{"formula": "NiAs-type magnesium telluride", "sg": "P6_3/mmc", "xc": "r2SCAN", "magnetization M [μB per atom]": 0.00}
{"formula": "CoCs2O3", "sg": "Cmcm", "xc": "HSE06", "magnetization M [μB per atom]": 0.00}